Computed values

r²SCAN+rVV10 gives the band of the rock of CH3 bonded to Si (mixed with the antisymmetric Si-C stretch of CH3 bonded to Si; the 3rd highest in wavenumber of 3 such; 2 modes per cell) at the reacting site after the step SiMe3(NMe2) → SiMe3* + NMe2* on bare low-quartz SiO2(0001) closed by Si-O-Si bridges (in-plane cell area of 1.4 nm²) (remark: the product may have lower forms) a proportion of the band due to the named motion of 74 %.